orthorhombic Ba3PbO4 [Cmmm] was studied in PBEsol (remark: doubtful), where its electron effective mass equals 0.66 mₑ.
Within r2SCAN+D3(BJ), tetragonal SrCuSeF [P4/nmm] is found to have an electron effective mass of 0.29 mₑ.
triclinic C17H10N5O8S4 [P-1] was studied in optB86b-vdW (remark: doubtful), where its electron effective mass equals 6.79 mₑ.
Ga2Al2NP3 [Cm] (-1% biaxial strain in the (100) plane) was studied in TASK, where its electron effective mass equals 0.32 mₑ.
Within MVS, cubic RaCaScPO6 [F-43m] is found to have an electron effective mass of 1.30 mₑ.
Within rVV10, tetragonal CBrN [I4mm] is found to have an electron effective mass of 0.68 mₑ.
Within rev-vdW-DF2, tetragonal BiGaO3 [P4mm] is found to have an electron effective mass of 0.36 mₑ.
Within r2SCAN, rhombohedral RbSbSeTe [R3m] (on the lattice of KSbSeTe) is found to have an electron effective mass of 0.17 mₑ.
Within rev-vdW-DF2, trigonal Hf4SnS9Se [P3m1] (at 2 GPa) is found to have an electron effective mass of 0.51 mₑ.
Within GAM, AgZnAlSe3 [Cc] is found to have an electron effective mass of 0.13 mₑ.
monoclinic benzene chromium tricarbonyl [P2_1/m] (at 2 GPa) was studied in r2SCAN+rVV10, where its electron effective mass equals 2.14 mₑ.
Within PBEsol, monoclinic chromium(II) diphosphate [P2_1/c] (remark: doubtful) is found to have an electron effective mass of 2.43 mₑ.
tetragonal cadmium silicon phosphide [I-42d] (-1.5% biaxial strain in the (001) plane) was studied in r2SCAN, where its electron effective mass equals 0.33 mₑ.
Within LDA, tetragonal MgBeSe2 [I-42d] is found to have an electron effective mass of 0.38 mₑ.
Ba2LaTaO6 [R-3] was studied in HSE06, where its electron effective mass equals 0.76 mₑ.
monoclinic C4S6 [P2_1/c] (at 3 GPa) was studied in r2SCAN+D3(BJ), where its electron effective mass equals 0.99 mₑ.